{"formula": "clean α-Al₂O₃(0001)", "case": "reaction Al(CF3COO)* + CF3COOH(g) → Al(CF3COO)2* + H* (on O) at a top Al atom (originally bonded to 3 O), 1.37 nm² surface cell", "xc": "r2SCAN+rVV10", "remark": "not checked against measurements; a state may be metastable", "reaction energy of the ligand's uptake [eV]": -3.15}
{"formula": "fluorinated (010)-oriented beta-phase Ga₂O₃, fluorine areal density 11.6×10¹⁴ cm⁻²", "case": "reaction Ga* + F* + C2H6(g) → Ga(C2H5)* + HF(g) at a top Ga atom (originally bonded to 3 F and 2 O), 1.37 nm² surface cell", "xc": "r2SCAN+rVV10", "remark": "not checked against measurements; the surface is metastable, as it has a lower form", "reaction energy of the ligand's uptake [eV]": 1.04}
{"formula": "α-AlF3(01-12) at its fivefold site", "case": "reaction Al* + F* + Sn(acac)2(g) → Al(acac)* + SnF(acac)(g) at a top Al atom (originally bonded to 5 F), 1.92 nm² cell", "xc": "rev-vdW-DF2//r2SCAN+rVV10", "remark": "not checked against measurements", "reaction energy of the ligand's uptake [eV]": -1.29}
{"formula": "amorphous HfO2 with 6.7 F per nm²", "case": "reaction Hf* + F* + Ga(NMe2)3(g) → Hf(NMe2)* + GaF(NMe2)2(g) at a top Hf atom (originally bonded to 5 F and 1 O), 1.19 nm² cell", "xc": "ωB97M-V//r2SCAN+rVV10", "remark": "not checked against measurements; one patch of a glass that a learned potential made; the surface is metastable, as it has a lower form", "reaction energy of the ligand's uptake [eV]": 0.02}
{"formula": "HfF₄(100) facet", "case": "reaction Hf(C2H5)3* + F* + Zn(C2H5)2(g) → Hf(C2H5)4* + ZnF(C2H5)(g) at a top Hf atom (originally bonded to 6 F), 1.52 nm² surface cell", "xc": "HSE06-D3(BJ)//r2SCAN+rVV10", "remark": "not checked against measurements", "reaction energy of the ligand's uptake [eV]": 2.94}
{"formula": "amorphous HfF₄", "case": "reaction Hf(OCH3)* + F* + Si(CH3)3(OCH3)(g) → Hf(OCH3)2* + SiF(CH3)3(g) at a top Hf atom (originally bonded to 6 F), 1.39 nm² surface cell", "xc": "RPBE//r2SCAN+rVV10", "remark": "not checked against measurements; one site of one small amorphous model", "reaction energy of the ligand's uptake [eV]": -0.20}
{"formula": "fluorinated (-111) facet of m-ZrO₂ carrying 18.0 F per square nanometre", "case": "reaction Zr(C2H5)* + F* + C2H6(g) → Zr(C2H5)2* + HF(g) at a top Zr atom (originally bonded to already come out onto the surface, 6.4 Å from its site, and has 6 F), surface: rebuilt, cell area: 1.33 nm²", "xc": "RPBE//r2SCAN+rVV10", "remark": "not checked against measurements; includes a rearrangement of the surface; the surface has many rebuilt forms, and lower ones may exist; the surface is metastable, as it has a lower form", "reaction energy of the ligand's uptake [eV]": 1.66}
{"formula": "β-phase ZrF₄(-111)", "case": "reaction Zr* + pyridine(g) → Zr(py)* (py = pyridine) at a top Zr atom (originally bonded to 6 F), 1.80 nm² surface cell", "xc": "RPBE//r2SCAN+rVV10", "remark": "not checked against measurements; a state may be metastable", "reaction energy of the ligand's uptake [eV]": -0.34}